DFT results

ordered W0.6Mo0.4C (P-6m2, no. 187) by HSE06 → lowest optical phonon at the zone centre (negative if imaginary) 104.1 cm⁻¹
NiRhNb (P63/mmc, no. 194) by PET-OMat-S (machine-learned potential) → lowest optical phonon at the zone centre (negative if imaginary) 94.78 cm⁻¹
GaCuPdIr (F-43m, no. 216), at a pressure of 5 GPa by optB88-vdW → lowest optical phonon at the zone centre (negative if imaginary) 145.6 cm⁻¹
Pt2Nb (Immm, no. 71), ε_biax = -1.6% in the (001) plane by HSE06 → lowest optical phonon at the zone centre (negative if imaginary) 114.6 cm⁻¹
Ni2HfSi2 (I4/mmm, no. 139), at a pressure of 20 GPa by PBEsol → lowest optical phonon at the zone centre (negative if imaginary) 170.3 cm⁻¹
SnPb2SSe2 (P-3m1, no. 164), ε_biax = +2% in the (10-10) plane by BEEF-vdW → lowest optical phonon at the zone centre (negative if imaginary) -56.18 cm⁻¹
Zr3S2Se4 (P-3m1, no. 164), ε_biax = -1% in the (0001) plane by r2SCAN+D3(BJ) → lowest optical phonon at the zone centre (negative if imaginary) 21.69 cm⁻¹
Be2CdZn3Te6 (P3m1), +3% shear strain between [1-100] and [11-20] by r2SCAN → lowest optical phonon at the zone centre (negative if imaginary) 24.95 cm⁻¹, mean electronic relative permittivity 7.483, long-wavelength refractive index (mean over directions) 2.736
ordered MgSn0.5Si0.5N2 (I-4, no. 82) by PET-OMAD-S (machine-learned potential) → lowest optical phonon at the zone centre (negative if imaginary) 217.9 cm⁻¹
YLuLi2Se4 (P2/m, no. 10), constrained to the Li2LaYSe4 lattice by r2SCAN → lowest optical phonon at the zone centre (negative if imaginary) 52.03 cm⁻¹, mean electronic relative permittivity 5.767, long-wavelength refractive index (mean over directions) 2.401
β-Sn (I41/amd, no. 141) by GFN1-xTB (tight binding) → lowest optical phonon at the zone centre (negative if imaginary) -57.58 cm⁻¹
AlPd2Mg2 (Immm, no. 71), uniaxial strain ∥ [001]: +0.5% by PET-OMAD-S (machine-learned potential) → lowest optical phonon at the zone centre (negative if imaginary) 66.78 cm⁻¹